DFT results

Compound & Space group & System & Functional & Remark & Result \\
\hline
amorphous In-Ga-O with In:Ga = 2:1 & - & In atom (bonded to 6 O; 2.71 Å from the defect) at interstitial H (charge +1; as a hydroxyl; nearest metals In at 2.4 Å, In at 2.6 Å, In at 2.7 Å, In at 2.7 Å and Ga at 2.9 Å) & LAK on r²SCAN geometries & such values missed their lab check, which had only other elements; a learned potential made the glass & ¹¹⁵In NQCC (C_Q) -255 MHz \\
gas-phase dissociation ZrCl3(OSiMe3)⁻ → ZrCl3 + OSiMe3⁻ & - & - & ωB97M-V//ωB97X-D3(BJ) & not checked against measurements & 0 K dissociation energy 4.01 eV \\
HfZrO4 & Cmmm & B on Hf's site, with the pure elements as reservoirs & r²SCAN with HSE06 band edges & not checked against measurements & midgap formation energy 6.31 eV; ground-state defect charge for E$_{F}$ − E$_{V}$ = E$_{g}$/2 -1 e \\
reaction Ni(dmap)* → Ni(CH3N(CH3)CHCH(CH3)O)* + H* on Si-terminated NiSi2(111) & - & dmap: 1-dimethylamino-2-propoxide & r²SCAN+rVV10//rev-vdW-DF2 & this method puts whole depositions too far uphill & reaction energy with each species adsorbed separately 0.39 eV \\
interstitial N$_{2}$ in amorphous InGaZnO_x (In:Ga:Zn = 2:1:1) & - & next to a cavity, relaxed structure at charge 0: N$_{2}$ molecule bound to Zn through one N at 2.43 Å, other N not metal-bound, E$_{F}$ at CBM, vs. N$_{2}$(g) & HSE06 (relaxed in HSE06) & a learned potential made the glass; not checked against measurements; without dispersion; one site in one model & energy required to form the defect in charge state 0 0.53 eV \\
gas-phase dissociative ionization e⁻ + SiF2(OEt) → SiF(OEt) + F⁺ + 2 e⁻ & - & - & CCSD(T)//ωB97X-D3(BJ) & not checked against measurements & thermodynamic threshold (T = 0 K) 21.81 eV \\
thermal ALD of CuAl2 on Al-terminated θ-CuAl2(001) from [Cu(iPr-amd)]2, then Al(CH3CH(CH2)CH3)3 & - & doses: 10 Pa for 2 s then 100 Pa for 10 s, with 5 s purges, iPr-amd: N,N'-diisopropylacetamidinate & a mean-field microkinetic model on r²SCAN+rVV10//rev-vdW-DF2 (worse than guessing on published processes) & this model missed its lab check; the precursor already loosens a ligand as it lands; the model has no sink for the precursor's carbon, so any that stays limits growth; saturation is unsure, as dense layers rebuild the surface; no growth of CuAl2, with solid C favoured; that may be false, as this functional puts deposition too far uphill; the co-reactant alone keeps depositing its own metal & net number of Al atoms deposited per unit area per cycle at 200 °C 0.00 atoms/nm²; net number of Cu atoms deposited per unit area per cycle at 200 °C 0.00 atoms/nm² \\
C54 titanium disilicide & - & B interstitial ($\mathrm{B_{i}}$), most stable configuration on the diffusion path & RPBE & not checked against measurements & V$_{rel}$ 4.8 Å3 \\
wurtzite AlN with Sc on 41.7% of the cation sites & - & stress-free, one quasi-random Al28Sc20N48 cell, single domain & r2SCAN & functionals disagree widely & e$_{33}$ 2.69 C m⁻² \\
gaseous OsCl⁺ & - & cation of: osmium monochloride & ωB97M-V//ωB97X-D3(BJ) & - & ground state multiplicity M 5 \\
Co substituting for Ru at the metastable form of the coincidence interface of RuAl(110) with O-terminated α-quartz SiO2(0001) & - & 1 solute per 1.26 nm², 10:6 surface unit cell match, twist angle 0°, SiO$_{2}$ strain 1.1% and -1% & r2SCAN & not checked against measurements; an idealized interface, with no sites tried inside the SiO2; the partner has distorted; the clean interface may be only metastable; the host has moments that may be an artifact; the interface was relaxed in a higher electronic state; the solute relaxes over 1 Å off that site & energy change on moving the solute from a substitutional site in bulk RuAl to the most stable segregation site -1.47 eV \\
InGaZnO4 & P2/m & vanadium (V, which isn't a vacancy) on Ga's site, with its cations ordered, net spin 0 μB at charge +2 and 1 μB at charge +1 & HISS & this method missed its lab check & (2+/+) charge transition level above the VBM 1.56 eV; (2+/+) charge transition level below the CBM 2.48 eV \\
short-circuited metal-ferroelectric-metal capacitor of P4mm PbTiO$_{3}$(001) with SrO-terminated SrRuO$_{3}$(001) as the metal & - & 17 cation planes thick, ending in TiO2, cubic perovskite SrRuO3 strained to fit the film, abrupt single-domain model, with Sn in place of all the outermost cations at its top interface, polarized toward the top interface & r²SCAN+rVV10 & not checked against measurements; a band edge is near the Fermi level in r2SCAN+rVV10, so carriers may spill into the film & mid-film out-of-plane polarization as a fraction of the bulk value 40 % \\
4H-SiC(11$\bar{2}$0), otherwise H-terminated & - & reaction SiH4(g) → SiH3* + H* (dissociative adsorption; SiH3 goes to the C atom and H to the Si atom) at two bonded surface atoms (bare Si and bare C), cell cross-section 1.07 nm² parallel to the surface & r²SCAN+rVV10 & - & R(Si-C) in the transition-state geometry, new bond 2.69 Å; R(H-Si) in the transition-state geometry, new bond 1.70 Å; transition-state interatomic distance of the Si–H bond broken in the reaction 1.62 Å; ν$_{i}$(TS), lower bound 174 1/cm \\
Ca-alloyed BaTiO$_{3}$ perovskite with 1 Ca on the Ba sublattice per 8 formula units & - & stress-free, space group Cm & LDA & not checked against measurements; functionals give different space groups & calculated energy band gap 1.90 eV \\
w-Al$_{0.67}$Sc$_{0.33}$N(0001) capacitor with SrO-terminated SrNbO$_{3}$(001) electrodes under short-circuit boundary conditions & - & 8 cation planes thick, ordered alloy with zigzag chains of the rarer cation, cubic perovskite SrNbO3 strained to fit the film, abrupt single-domain model & TASK on r²SCAN+rVV10 geometries & the same calculation in HSE06 missed its lab check; an electrode reconstructed; carriers spilled into the film in r2SCAN+rVV10, so barriers and fields reflect a pinned band edge, not the interface & Φ$_{n}$ (P pointing away from the interface) 1.76 eV; electron SBH at the interface on the head side of the polarization vector -0.96 eV; hole injection barrier at the electrode from which the polarization points away 1.30 eV; hole Schottky barrier height with polarization pointing toward the interface 4.01 eV \\